First-principles data

When a substitutional phosphorus impurity at the arsenic site (site 2 of 3) in Al<sub>7</sub>As<sub>3</sub>Sb<sub>4</sub> (R3m) (1 in 12) is calculated with hybrid DFT (HSE06), the calculated largest gap near E<sub>F</sub> is 1.129 eV and the calculated E<sub>LUMO</sub> − E<sub>HOMO</sub> is 1.129 eV.
We ran GW (G0W0@r2SCAN) on a substitutional chlorine impurity at the fluorine site in α-cristobalite beryllium fluoride (1 in 16) and found that its calculated largest gap near E<sub>F</sub> is 10.86 eV and its calculated E<sub>LUMO</sub> − E<sub>HOMO</sub> is 10.86 eV.
When Cd substituting for Al in BaBi2Al2O7 (R32) (25% Cd) is calculated with AM05, the calculated largest gap near E<sub>F</sub> is 2.209 eV and the calculated E<sub>LUMO</sub> − E<sub>HOMO</sub> is 0.339 eV.
We ran DD-r2SCANH on a substitutional gold impurity at the cadmium site (next to 4 S) in Mg<sub>2</sub>Cd<sub>3</sub>S<sub>4</sub>Te (I-4m2) (1 in 15) (remark: doubtful: the k-mesh, or the interpolation on it, may be too coarse) and found that its calculated largest gap near E<sub>F</sub> is 1.850 eV and its total spin moment m<sub>s</sub> of the cell is 1 Bohr magnetons.
When a substitutional tin impurity at the arsenic site in K<sub>2</sub>CaMgAs<sub>2</sub> (P-4m2) (1 in 8) is calculated with DD-r2SCANH (remark: doubtful), the calculated largest gap near E<sub>F</sub> is 1.274 eV.
When the neutral calcium self-interstitial in SrCaO<sub>2</sub> (P4/mmm) (32-atom cell) is calculated with AM05, the calculated largest gap near E<sub>F</sub> is 3.151 eV and the calculated E<sub>LUMO</sub> − E<sub>HOMO</sub> is 0.000 eV.
We ran DFT (r2SCAN) on Cs<sub>6</sub>Li<sub>9</sub>S<sub>2</sub>Br<sub>13</sub> (P1) (far pair) and found that its calculated largest gap near E<sub>F</sub> is 3.171 eV and its calculated E<sub>LUMO</sub> − E<sub>HOMO</sub> is 1.297 eV.
When a substitutional sulfur impurity at the oxygen site in antiperovskite Sr<sub>3</sub>SnO (Pm-3m) (1 in 7) is calculated with HISS+SOC, the calculated largest gap near E<sub>F</sub> is 0.203 eV and the calculated E<sub>LUMO</sub> − E<sub>HOMO</sub> is 0.203 eV.
When Cl substituting for O (site 4 of 4) in Ba2ZnSi2O7 (C2/c) (1 in 14) is calculated with DD-PBE0, the calculated largest gap near E<sub>F</sub> is 3.886 eV, the calculated E<sub>LUMO</sub> − E<sub>HOMO</sub> is 2.332 eV, the total spin moment m<sub>s</sub> of the cell is 1 Bohr magnetons and the maximum site-projected spin moment is 0.116 Bohr magnetons.
When a substitutional lithium impurity at the aluminum site in tialite (aluminum titanate) (1 in 12) is calculated with DD-r2SCANH (remark: doubtful), the calculated largest gap near E<sub>F</sub> is 2.448 eV.
We ran HISS on S substituting for O (next to 2 Ge and 1 Hf) in HfSnGe2O8 (Cmmm) (1 in 32) and found that its calculated largest gap near E<sub>F</sub> is 3.794 eV and its calculated E<sub>LUMO</sub> − E<sub>HOMO</sub> is 3.794 eV.
When Ti substituting for Al (6-fold site) in Bi2Al4O9 (Pbam) (1 in 8) is calculated with HSEsol, the calculated largest gap near E<sub>F</sub> is 2.807 eV, the calculated E<sub>LUMO</sub> − E<sub>HOMO</sub> is 1.093 eV, the total spin moment m<sub>s</sub> of the cell is 1 Bohr magnetons and the maximum site-projected spin moment is 0.732 Bohr magnetons.
When a neutral Ga-on-Mg antisite in MgGaSnN3 (Cc) (36-atom cell) is calculated with DFT (PBEsol), the calculated largest gap near E<sub>F</sub> is 1.010 eV and the calculated E<sub>LUMO</sub> − E<sub>HOMO</sub> is 0.000 eV.
We ran hybrid DFT (HSE06) on a substitutional cadmium impurity at the gallium site (site 3 of 3) in ScCu<sub>4</sub>Ga<sub>3</sub>O<sub>8</sub> (P2/m) (1 in 6) and found that its calculated largest gap near E<sub>F</sub> is 1.836 eV, its calculated E<sub>LUMO</sub> − E<sub>HOMO</sub> is 0.000 eV, its total spin moment m<sub>s</sub> of the cell is 1 Bohr magnetons and its maximum site-projected spin moment is 0.295 Bohr magnetons.
We ran hybrid DFT (HSE06) on the neutral rubidium self-interstitial in Rb<sub>2</sub>MnSe<sub>2</sub> (Ibam) (30-atom cell) (remark: not the ground state; doubtful: the moment doesn't fit the electron count, so bands are partly filled on this k-mesh) and found that its calculated largest gap near E<sub>F</sub> is 2.439 eV, its calculated E<sub>LUMO</sub> − E<sub>HOMO</sub> is 0.000 eV, its total spin moment m<sub>s</sub> of the cell is 29.5 Bohr magnetons and its maximum site-projected spin moment is 4.458 Bohr magnetons.
We ran HSE06+D3(BJ) on a substitutional selenium impurity at the antimony site in SrCdSbBr (R-3m) (1 in 8) (remark: doubtful) and found that its calculated largest gap near E<sub>F</sub> is 0.638 eV, its total spin moment m<sub>s</sub> of the cell is 0.000 Bohr magnetons and its maximum site-projected spin moment is 0.000 Bohr magnetons.
When As substituting for P (site 2 of 3) in InAl4N2P3 (R3m) (16.7% As) is calculated with HISS (remark: doubtful: the result may have an error that comes from the set-up or the analysis), the calculated largest gap near E<sub>F</sub> is 0.358 eV and the calculated E<sub>LUMO</sub> − E<sub>HOMO</sub> is 0.358 eV.
We ran hybrid DFT (HSE06) on a substitutional mercury impurity at the gallium site in Ba<sub>2</sub>InGaO<sub>5</sub> (Ima2) (1 in 4) (remark: doubtful: the run may have ended in a false, metastable or unconverged electronic or spin state) and found that its calculated largest gap near E<sub>F</sub> is 2.787 eV, its calculated E<sub>LUMO</sub> − E<sub>HOMO</sub> is 0.000 eV, its total spin moment m<sub>s</sub> of the cell is 0.500 Bohr magnetons and its maximum site-projected spin moment is 0.157 Bohr magnetons.
We ran hybrid DFT (HSE06) on a neutral Si-on-Te antisite in Mg2SiTe4 (I-42m) (56-atom cell) and found that its calculated largest gap near E<sub>F</sub> is 2.054 eV and its calculated E<sub>LUMO</sub> − E<sub>HOMO</sub> is 2.054 eV.
We ran RS-DDH on Mg<sub>4</sub>Zn<sub>4</sub>S<sub>5</sub>Se<sub>3</sub> (P3m1) and found that its calculated largest gap near E<sub>F</sub> is 3.216 eV and its calculated E<sub>LUMO</sub> − E<sub>HOMO</sub> is 3.216 eV.
We ran r2SCAN+SOC on Pb substituting for Li (site 1 of 2) in Li3HTeO4 (P21/m) (1 in 12) and found that its calculated largest gap near E<sub>F</sub> is 2.304 eV and its calculated E<sub>LUMO</sub> − E<sub>HOMO</sub> is 0.000 eV.
When In substituting for Cd in Na2YbCdSb2 (Pmc21) (1 in 4) is calculated with hybrid DFT (HSE06), the calculated largest gap near E<sub>F</sub> is 0.461 eV and the calculated E<sub>LUMO</sub> − E<sub>HOMO</sub> is 0.000 eV.
We ran DFT (r2SCAN) on a substitutional calcium impurity at the barium site (site 1 of 2) in BaTiO<sub>3</sub> (barium titanate) (C222<sub>1</sub>) (1 in 6) and found that its calculated largest gap near E<sub>F</sub> is 2.672 eV and its calculated E<sub>LUMO</sub> − E<sub>HOMO</sub> is 2.672 eV. In the lab, undoped BaTiO3 (tetragonal, P4mm) shows a band gap of 3.26 eV (298 K).
We ran SCAN+rVV10 on a substitutional aluminum impurity at the germanium site in a sheet of GeO (germanium monoxide) (25% Al) and found that its calculated largest gap near E<sub>F</sub> is 1.433 eV and its calculated E<sub>LUMO</sub> − E<sub>HOMO</sub> is 1.064 eV.
When a neutral Zn vacancy (site 3 of 5) in MgCd2Zn5O8 (Pm) (32-atom cell) is calculated with DD-r2SCANH (remark: doubtful), the calculated largest gap near E<sub>F</sub> is 1.380 eV.
When a substitutional chlorine impurity at the selenium site (next to 3 Cd and 1 Zn) in Cd<sub>3</sub>ZnSe<sub>2</sub>Te<sub>2</sub> (Pm) (1 in 8) is calculated with hybrid DFT (HSE06), the calculated largest gap near E<sub>F</sub> is 1.177 eV and the calculated E<sub>LUMO</sub> − E<sub>HOMO</sub> is 0.000 eV.
When Mg<sub>2</sub>HfTiN<sub>4</sub> (P2/m) is calculated with hybrid DFT (HSE06), the calculated largest gap near E<sub>F</sub> is 1.591 eV and the calculated E<sub>LUMO</sub> − E<sub>HOMO</sub> is 1.591 eV.
When Rb<sub>2</sub>PtC<sub>4</sub>N<sub>4</sub> (Imma) is calculated with DFT (PBEsol), the calculated largest gap near E<sub>F</sub> is 2.192 eV and the calculated E<sub>LUMO</sub> − E<sub>HOMO</sub> is 2.192 eV.
We ran hybrid DFT (HSE06) on a substitutional ruthenium impurity at the aluminum site in zinc blende aluminum nitride (6.25% Ru) (remark: doubtful) and found that its calculated largest gap near E<sub>F</sub> is 1.998 eV, its total spin moment m<sub>s</sub> of the cell is 0.251 Bohr magnetons and its maximum site-projected spin moment is 0.118 Bohr magnetons. Experimentally, undoped AlN (zincblende, F-43m) has a band gap of 5.4 eV (298 K).
We ran GW (G0W0@HSE06) on S substituting for O in CaB2SiO6 (R-3) (4.17% S) and found that its calculated largest gap near E<sub>F</sub> is 7.535 eV and its calculated E<sub>LUMO</sub> − E<sub>HOMO</sub> is 7.535 eV.
When a substitutional gold impurity at the zinc site (site 4 of 5) in 15R-zinc sulfide (R3m) (1 in 15) is calculated with hybrid DFT (HSE06) (remark: doubtful: a missing or small moment may come from starting with too little spin, or none), the calculated largest gap near E<sub>F</sub> is 2.639 eV and the calculated E<sub>LUMO</sub> − E<sub>HOMO</sub> is 0.000 eV. When undoped ZnS (phase not stated) is measured, the band gap is 3.68 eV (300 K).
We ran DFT (r2SCAN) on the neutral arsenic self-interstitial in In<sub>2</sub>GaAl<sub>3</sub>As<sub>6</sub> (P3m1) (36-atom cell) and found that its calculated largest gap near E<sub>F</sub> is 0.346 eV and its calculated E<sub>LUMO</sub> − E<sub>HOMO</sub> is 0.000 eV.